Computed values

1. α-silver gallium oxide, -3% strain along the [0001] axis, no transverse cell relaxation: r²SCAN total energy per atom referenced to zero strain 16.38 meV/atom, applied uniaxial stress (σ > 0 for tension) -14.87 GPa
2. WO3 (P-421m), +1.5% biaxial strain in the (001) plane, other dimensions held: MACE-MPA-0 (machine-learned potential) total energy per atom referenced to zero strain 6.322 meV/atom, mean in-plane stress σ∥ (positive = tensile) 4.296 GPa
3. zinc aluminate spinel, uniaxial strain ε = -2.25% along [110]: PET-OMAD-S (machine-learned potential) total energy per atom referenced to zero strain 4.264 meV/atom, applied uniaxial stress (σ > 0 for tension) -6.348 GPa
4. PNO (I2₁2₁2₁), (010) biaxial strain, ε = -1%: r²SCAN total energy per atom referenced to zero strain 2.065 meV/atom, mean in-plane stress σ∥ (positive = tensile) -2.098 GPa
5. Ga7AlS8 (P3m1), +1% uniaxial strain along [11-20], other dimensions held: r²SCAN+rVV10 total energy per atom referenced to zero strain 0.815 meV/atom, applied uniaxial stress (σ > 0 for tension) 1.200 GPa
6. ScInW₂N₆ (Pm), (100) biaxial strain, ε = -1%: LDA total energy per atom referenced to zero strain 1.965 meV/atom, mean in-plane stress σ∥ (positive = tensile) -2.109 GPa
7. MgS₂ (Pa3̄), +2% equibiaxial strain in (001), other strain components zero: PBEsol total energy per atom referenced to zero strain 6.868 meV/atom, mean in-plane stress σ∥ (positive = tensile) 2.855 GPa
8. YSc₃In₂N₆ (P3m1), (101̄0) biaxial strain, ε = +1.5%: r²SCAN-L total energy per atom referenced to zero strain 6.339 meV/atom, mean in-plane stress σ∥ (positive = tensile) 5.737 GPa
9. Mo₂Si₃C₅ (R3m), +2% equibiaxial strain in (0001), other strain components zero: PET-OMat-S (machine-learned potential) total energy per atom referenced to zero strain 12.46 meV/atom, mean in-plane stress σ∥ (positive = tensile) 8.430 GPa
10. ScTl₂InCl₆ (R3), uniaxial strain ε = +1.5% along [11̄00]: PBEsol total energy per atom referenced to zero strain 0.185 meV/atom, applied uniaxial stress (σ > 0 for tension) 0.132 GPa
11. SrMgSe2 (R-3m), +1% biaxial strain in the (0001) plane: PBEsol total energy per atom referenced to zero strain 1.424 meV/atom, mean in-plane stress σ∥ (positive = tensile) 0.949 GPa
12. GeSi10C (P3m1), +1.5% biaxial strain in the (11-20) plane, other dimensions held: r²SCAN+rVV10 total energy per atom referenced to zero strain 6.334 meV/atom, mean in-plane stress σ∥ (positive = tensile) 3.571 GPa
13. MgCd₂S₂Te (P3m1), (0001) biaxial strain, ε = +1.5%: SevenNet-l3i5 (machine-learned potential) total energy per atom referenced to zero strain 3.012 meV/atom, mean in-plane stress σ∥ (positive = tensile) 1.121 GPa
14. ScSb₂Se₂S₂Br (C2/m), uniaxial strain ε = +1% along [010]: r²SCAN+D3(BJ) total energy per atom referenced to zero strain 0.633 meV/atom, applied uniaxial stress (σ > 0 for tension) 0.815 GPa
15. Cs₂NaInI₄ (P2/m), (001) biaxial strain, ε = +3%: MACE-MPA-0 (machine-learned potential) total energy per atom referenced to zero strain 3.297 meV/atom, mean in-plane stress σ∥ (positive = tensile) 0.322 GPa
16. Na₂ThAs₂ (P3̄m1), +2.4% equibiaxial strain in (112̄0), other strain components zero: r²SCAN total energy per atom referenced to zero strain 9.561 meV/atom, mean in-plane stress σ∥ (positive = tensile) 2.247 GPa
17. CdBeSSe (Pmn2₁), (001) biaxial strain, ε = +1.6%: r²SCAN total energy per atom referenced to zero strain 4.449 meV/atom, mean in-plane stress σ∥ (positive = tensile) 2.090 GPa
18. lithium hydride (LiH) (R3m), -4.5% equibiaxial strain in (0001), other strain components zero: PBEsol total energy per atom referenced to zero strain 12.41 meV/atom, mean in-plane stress σ∥ (positive = tensile) -6.003 GPa
19. Mg₂Pd₃Sb (P3̄m1), (0001) biaxial strain, ε = +1.2%: vdW-DF (remark: doubtful) total energy per atom referenced to zero strain 2.915 meV/atom
20. CsRbGeBr₄ (I4mm), (110) biaxial strain, ε = -1%: r²SCAN+D3(BJ)-ATM total energy per atom referenced to zero strain 0.794 meV/atom, mean in-plane stress σ∥ (positive = tensile) -0.348 GPa
21. LuCuO₂ (P6₃/mmc), (101̄0) biaxial strain, ε = -0.5%: r²SCAN total energy per atom referenced to zero strain 0.666 meV/atom, mean in-plane stress σ∥ (positive = tensile) -1.484 GPa
22. Mg₂Zn₃S₅ (R3m), sheared by +1.12% between the [11̄00] and [112̄0] axes: CHGNet 0.3.0 (machine-learned potential) total energy per atom referenced to zero strain 0.124 meV/atom, tangential stress 0.191 GPa
23. ferroelectric LN (R3c), (0001) biaxial strain, ε = -2%: BLYP total energy per atom referenced to zero strain 6.130 meV/atom, mean in-plane stress σ∥ (positive = tensile) -4.361 GPa
24. Ti₃Pd₅ (P4/mmm), (110) biaxial strain, ε = -1.6%: PET-MAD-S 1.6 (machine-learned potential) total energy per atom referenced to zero strain 8.090 meV/atom, mean in-plane stress σ∥ (positive = tensile) -5.443 GPa